Simulation summary

SnGe (F-43m), (110) surface, 8.8 Å film, hydrogen-capped
functional: DFT (PBE)
electron affinity: 3.97 eV